Simulation summary

According to ωB97X-D3(BJ), gaseous MoCl4I⁻ (triplet, anion of: tetrachloroiodomolybdenum) has a widest Cl–Mo–I angle of 180 degrees.